Simulation summary

| formula | space group | case | method | remark | result |
|---|---|---|---|---|---|
| an adlayer of CN on Si-terminated IrSi(011) (axes b < a < c) | - | 1.57 nm² cell | optB88-vdW//rev-vdW-DF2 | not checked against measurements; the surface itself rearranges; at best metastable in rev-vdW-DF2; may be far too high, as forms that rebuild the surface were set aside | mean formation energy per adsorbate (13.3 per nm², against CH4(g), NH3(g) and H2(g)) 3.23 eV |
| gas-phase insertion Si(CH3)3(N(CH3)2) + SiCl2 → CH3N(CH3)Si(CH3)2SiCl2CH3 | - | - | ωB97X-D3(BJ) | - | Hirshfeld charge on the less positive Si at the reaction site in the product 0.26 e; Hirshfeld charge on the more positive Si at the reaction site in the product 0.31 e |
| Al(CH3CH(CH3)O)Cl* decomposition to AlCl* and CH3CH(CH3)O* on the Al termination of Al3Ti(110) | - | - | harmonic transition-state theory on r2SCAN+rVV10//rev-vdW-DF2 | the same calculation in rev-vdW-DF2 missed its lab check on barriers; the saddle has no imaginary mode on a rigid slab | log10 of the forward rate constant in s⁻¹ (200 °C) 5.0; log10 of the forward rate constant in s⁻¹ (300 °C) 6.3; log10 of the forward rate constant in s⁻¹ (400 °C) 7.2; log10 of the backward rate constant in s⁻¹ (300 °C, per site at unit coverages) 10.7 |
| interstitial H in a stack of amorphous Al2O3 between W(110) electrodes with 6.2 more O per nm² | - | 8.6 Å from the electrode's outer plane at interface 1, in the amorphous Al2O3, 8.8×10¹³ per cm² | DFT (r2SCAN) | one site in one model | charge state at the electrode's Fermi level -1 e; number of Bader electrons that the electrode gains from the defect -0.47; Bader charge of the H atom -0.77 e; length of the H atom's shortest bond, to Al 1.6 Å |
| amorphous Si3N4 with 4.3 NH2 and 4.3 NH per nm² | - | reaction N-H* + Hf(OtBu)4 → N-Hf(OtBu)3* + tBuOH (Hf(OtBu)4 = tetrakis(tert-butoxo)hafnium) at a full inhibitor layer of acetylacetone (enol) (bound by Hacac + NH2* → C5H7O2* + NH3; 3.4 per nm²), less one molecule per cell,, 1.16 nm² cell, gas at 10 Pa | transition-state theory on ωB97M-V//r2SCAN+rVV10 | not checked against measurements; a higher saddle may lie on the way; its edge-sharing tetrahedra may be unusually reactive; one patch of a glass that a learned potential made; the slab has a lower form; with estimated vibrations | log10 of the reverse rate constant in s⁻¹ (250 °C) 10.5; log10 of the reaction probability per collision (250 °C) -32.9 |
| reaction Cu(C2H5)* → Cu* + C2H5* on Al-terminated θ-CuAl2(001) | - | - | rev-vdW-DF2 | this method puts whole depositions too far uphill; the surface itself rearranges | reaction energy (each species adsorbed separately) -0.15 eV |
| alpha-Al2O3 | R-3c | substitutional Sn impurity at the Al site | DD-RSH-CAM | the host's gap may be too wide; this method missed its lab check | transition level above valence band (+1/-1) 7.25 eV; transition level below conduction band (+1/-1) 2.73 eV |
| Lu2Ni12P7 | P-6 | r2SCAN-relaxed structure | PBEsol + Boltzmann transport with a constant mean free path | the same calculation in r2SCAN missed its lab check; a component's sign depends on the scattering that is assumed; so anisotropic that a polycrystal's value can lie far from the mean | ordinary weak-field Hall coefficient at 295 K (negative if electron-like) (field along a) -0.949 ×10⁻¹⁰ m³/C; ordinary weak-field Hall coefficient at 295 K (negative if electron-like) (field along c) 7.24 ×10⁻¹⁰ m³/C; ordinary weak-field Hall coefficient at 295 K (negative if electron-like) (averaged over directions) 1.78 ×10⁻¹⁰ m³/C |